First-principles data

V substituted at the Ta position in non-crystalline Ru37Ta37N26, average over sites by r2SCAN (remark: not checked against measurements; a learned potential made the glass; only 2 sites gave a value; sites were chosen for an easy hop of the host's atom) -> barrier to hop into a neighbouring Ta vacancy 1.22 eV
La on Ta's site in amorphous Ta50N32O18, mean over sites by RPBE on r2SCAN geometries (remark: not checked against measurements; a learned potential made the glass; only 2 sites gave a value; sites were chosen for an easy hop of the host's atom) -> barrier to hop into a neighbouring Ta vacancy 0.65 eV